Computed values

Q: What does HSE06 give for a Mg(C) center in C (carbon) (Fd-3m, cubic) (charge q = 0, 2S = 2) (remark: rough, as its spin state depends on the k-points; rough, as a distortion around the defect is nearly unstable)?
A: The stretching force constant between Mg and C (the nearest C) is 26.4 eV/Å² and the stretching force constant between Mg and C (the 2nd to 4th nearest C) is 21.1 eV/Å².